Simulation summary

Compound	Case	Method	Remark	ΔE_ads, reactive, from the gas phase (exothermic < 0) [eV]
adsorption structure of WF6 on bare, non-hydroxylated m-ZrO2(001)	coverage 0.93 per nm², reacted: split into WOF4 (with O from the surface, on O and Zr) and 2 × F (on Zr), 2 W-F bonds opened	RPBE-D3//r2SCAN+rVV10	not checked against measurements; the surface is metastable, as it has a lower form; other products may be lower	-4.21
AlEt3 adsorbed on bare GaN(10-10)	coverage 1.01 per nm², reacted: split into AlC2H5 (on Ga and N) and 2 × C2H5 (on Ga), 2 Al-C bonds opened	RPBE-D3//r2SCAN+rVV10	not checked against measurements; counts from the monomer, though the vapour can be largely dimers; other products may be lower	-3.43
H2O2 adsorbed on bare bixbyite-structured In2O3(111)	coverage 0.56 per nm², reacted: split into O2H (on In) and H (on O), 1 O-H bond opened	rev-vdW-DF2//r2SCAN+rVV10	other products may be lower	-1.86